Crystal, Space group, System, Functional, Remark, Result
α-quartz SiO2, "P3_221, no. 154", "Sn_{Si}-Al_{Si} associate, net magnetization 2 μB (q = +1), 1 μB (q = 0), metastable geometry for q = 0", hybrid DFT (HSE06), from an extrapolated curve; such values missed their lab check, "relaxation energy (charge +1, from the geometry of charge 0) 0.96 eV; Huang Rhys factor (charge +1, from the geometry of charge 0) 37"
HfO2, Pca21, "W on Hf's site, net spin 1 μB at charge -5 and 0 μB at charge -6", DFT (r2SCAN), one charge is never the lowest (negative U); the same atoms are lower as another defect; an unsure charge correction; one charge would lose its carrier to a band; such values missed their lab check, "relaxation energy (charge -5, from the geometry of charge -6) 1.10 eV; Huang Rhys factor (charge -5, from the geometry of charge -6) 53; effective phonon energy (charge -5, along the -5/-6 configuration coordinate) 16 meV; relaxation energy (charge -6, from the geometry of charge -5) 0.94 eV; Huang Rhys factor (charge -6, from the geometry of charge -5) 31; effective phonon energy (charge -6, along the -5/-6 configuration coordinate) 23 meV"
beta-Si3N4, "P6_3/m, no. 176", "V_{N}-B_{Si} associate, N site, CN = 3 (Si), d_avg = 1.73 Å, M = 1 μB (q = -1), 0 μB (q = -2)", hybrid DFT (HSE06), one charge is never the lowest (negative U); the pair isn't bound at some charges; such values missed their lab check, "relaxation energy (charge -1, from the geometry of charge -2) 1.94 eV; relaxation energy (charge -2, from the geometry of charge -1) 1.80 eV"
sapphire (Al2O3), -, "N_{i}, net magnetization 1 μB (q = 0), 0 μB (q = -1), metastable geometry for q = -1", hybrid DFT (HSE06), such values missed their lab check, "relaxation energy (charge 0, from the geometry of charge -1) 1.62 eV; Huang Rhys factor (charge 0, from the geometry of charge -1) 24; effective phonon energy (charge 0, along the 0/-1 configuration coordinate) 62 meV; relaxation energy (charge -1, from the geometry of charge 0) 1.62 eV; Huang Rhys factor (charge -1, from the geometry of charge 0) 24; effective phonon energy (charge -1, along the 0/-1 configuration coordinate) 61 meV"
periclase (MgO), -, "O_{i}, total magnetic moment 1 μB for q = -1 and 0 μB for q = -2", DD-r²SCAN, one charge is never the lowest (negative U); such values missed their lab check, "relaxation energy (charge -1, from the geometry of charge -2) 2.60 eV; relaxation energy (charge -2, from the geometry of charge -1) 2.93 eV"
Si-I, -, "N_{Si}-Au_{Si} associate, total magnetic moment 1 μB for q = +1 and 2 μB for q = 0", DFT (r2SCAN), the spin is unsure; such values missed their lab check, "relaxation energy (charge +1, from the geometry of charge 0) 0.05 eV; Huang Rhys factor (charge +1, from the geometry of charge 0) 2.6; effective phonon energy (charge +1, along the +1/0 configuration coordinate) 18 meV; relaxation energy (charge 0, from the geometry of charge +1) 0.08 eV; Huang Rhys factor (charge 0, from the geometry of charge +1) 4.1; effective phonon energy (charge 0, along the +1/0 configuration coordinate) 19 meV"
zinc-blende Si0.5Ge0.5, -, "H_{i}-V_{Si} associate, ordered-alloy cell, N↑ − N↓ equivalent to 2 μB with defect charge -1 and 1 μB with defect charge -2", HISS, the spin is unsure; such values missed their lab check, "relaxation energy (charge -1, from the geometry of charge -2) 0.18 eV; Huang Rhys factor (charge -1, from the geometry of charge -2) 12; effective phonon energy (charge -1, along the -1/-2 configuration coordinate) 15 meV; relaxation energy (charge -2, from the geometry of charge -1) 0.17 eV; Huang Rhys factor (charge -2, from the geometry of charge -1) 11; effective phonon energy (charge -2, along the -1/-2 configuration coordinate) 15 meV"
bixbyite In2O3, "Ia-3, no. 206", "Re_{In}, In site, CN = 6 (O), d_avg = 2.19 Å, M = 1 μB (q = +3), 2 μB (q = +2)", DFT (r2SCAN), from an extrapolated curve; such values missed their lab check, "relaxation energy (charge +2, from the geometry of charge +3) 0.86 eV; Huang Rhys factor (charge +2, from the geometry of charge +3) 20"